Simulation summary

When a (100) film of MgYAl4 (about 9 Å thick ({11-20} on the underlying hexagonal axes), with Cd for the outermost Mg) is calculated with DFT-PBEsol, the WF is 4.09 eV.
When the (010) surface of CoNb2Si2 (space group C2/m, No. 12) (slab thickness = 5.5 Å) is calculated with HSE12s, the WF is 4.54 eV.
When the (11-20) surface of Fe3Co3Ni (space group R3m) (6.2 Å film) is calculated with DFT-PBEsol, the WF is 4.38 eV.
When the (100) surface of Ta2Ni3 (space group P4/nmm) (6.3 Å film) is calculated with hybrid DFT (HSE06), the WF is 4.15 eV.
We ran DFT-PBEsol on a (010) surface slab of AgW5 (around 14 Å thick, {100} surface in the parent cubic setting, substitutional Ta on the outermost W sites) and found that its WF is 4.41 eV.
When the (11-20) surface of V2TiHfN4 (space group R3m, No. 160) (slab thickness = 6.0 Å) is calculated with r2SCAN+SOC, the WF is 3.35 eV.
We ran DFT (r2SCAN) on the (10-11) surface of Co6ZrSi6 (space group P6/mmm, No. 191) (slab thickness = 7.3 Å) and found that its WF is 5.02 eV.
When the (11-20) surface of MoTiC (space group R3m, No. 160) (slab thickness = 9.1 Å) is calculated with r2SCAN+SOC, the WF is 3.31 eV.
When the (100) surface of SnAgAu4 (space group C2/m, No. 12) (slab thickness = 9.6 Å) is calculated with mBEEF, the WF is 4.97 eV.
When a nanosheet of Ti2CF2 is calculated with hybrid DFT (HSE06), the WF is 4.57 eV.
When the (0001) surface of Sn6CaSr (space group R-3m, No. 166) (slab thickness = 10.9 Å) is calculated with N12, the WF is 2.87 eV.
We ran DFT (LDA) on the (110) surface of Sc2SiSe (space group Cmcm, No. 63) (slab thickness = 7.6 Å) and found that its WF is 3.07 eV.
We ran SG4 on the (100) surface of TiTa2Nb2 (space group C2/m) (20.0 Å film) and found that its WF is 3.81 eV.
We ran hybrid DFT (HSE06) on a (100) film of Pd4AgSn (about 8 Å thick (on the ordered crystal's own axes)) (remark: doubtful) and found that its WF is 4.43 eV.
When the (110) surface of Mo3Ti5 (space group P4/mmm, No. 123) (slab thickness = 11.2 Å) is calculated with DFT (LDA), the WF is 4.81 eV.
When the (100) surface of TaCu (space group P4/nmm) (11.1 Å film) is calculated with hybrid DFT (HSE06), the WF is 4.21 eV.
We ran hybrid DFT (HSE06) on a (100) film of SrScHfPt2 (about 9 Å thick, with Au for the outermost Pt) and found that its WF is 3.46 eV.
We ran hybrid DFT (HSE06) on a (100) surface slab of Au3Lu (thickness ≈ 7 Å, Cu substituted for the outermost Au) and found that its WF is 3.76 eV.
We ran DFT-PBEsol on the (100) surface of In5Pt (space group P2_1/m, No. 11) (slab thickness = 12.5 Å) and found that its WF is 4.18 eV.
When the (101) surface of TiNb4Mo5 (space group P4/mmm) (12.5 Å film) is calculated with hybrid DFT (HSE06), the WF is 3.68 eV.
We ran r2SCAN+SOC on the (10-11) surface of beta-ditantalum nitride (slab thickness = 6.7 Å) and found that its WF is 3.65 eV.
We ran DFT-PBEsol on the (110) surface of Ir5Cr (space group P4/mmm, No. 123) (slab thickness = 5.7 Å) (remark: doubtful) and found that its WF is 5.33 eV.
We ran DFT (LDA) on a (100) surface slab of CuRhSr2O6 (thickness ≈ 10 Å, C substituted for the outermost O) (remark: doubtful) and found that its WF is 5.10 eV.
We ran DFT-PBEsol on the (010) surface of TiTe (space group Pnma) (11.0 Å film) and found that its WF is 3.91 eV.